{"compound": "HfZr4CN4", "space_group": "I4mm", "system": "substitutional Nb on the Zr site (site 3 of 4), substituted fraction x = 1/20", "method": "GGA-PBEsol", "DOS near E_F (about ±0.4 eV) [states/eV per atom]": 0.284}
{"compound": "Nb6WPt", "space_group": "I4/mmm", "system": "neutral Pt on the W site, 32-site supercell, all Δμ = 0 relative to the elemental phases", "method": "PET-MAD-S 1.6 (machine-learned potential)", "E_f [eV]": -1.58}
{"compound": "LaRh2O6", "space_group": "P-31m", "method": "optB88-vdW", "DOS near E_F (about ±0.4 eV) [states/eV per atom]": 0.768, "near-E_F spin polarization [%]": -10.80, "largest on-site spin moment [μB]": 0.489}
{"compound": "tetragonal SiS2", "system": "substitutional Cr on the Si site, substituted fraction x = 1/8", "method": "HSE03", "theoretical HOMO-LUMO gap [eV]": 1.327}